Calculated properties

Calculations on a Si vacancy with added H near the interface of SiO2 on the polar faces of 4H-SiC (0.7 Å into the 4H-SiC from interface 1, the Si face, (0001), of 4H-SiC against SiO2) with HSE (remark: one site in one model; a broken-symmetry spin state) yield a net magnetic moment (spin only) in charge state -1 of 0.00 Bohr magnetons, a H–C bond length, the shortest bond of the H atom, in charge state -1 of 1.097 Å, a q_IAO(H), charge state -1 of 0.20 e and a largest local magnetic moment by Hirshfeld analysis, on C, charge state -1 of 0.58 Bohr magnetons.